Calculated properties

| Compound | Space group | System | Functional | Result |
|---|---|---|---|---|
| Ge2PtSe2Te2 | C2/m | sheet, 3 layers | r²SCAN+D3(BJ) | CBM depth below vacuum 4.97 eV |
| FeCoNi3 | I4mm | - | TM | near-Fermi-level density of states (DOS, window half-width ≈ 0.2 eV) 1.028 states/eV per atom; electron spin polarization in an energy window around EF -69.41 %; largest atomic spin magnetic moment 2.681 μB |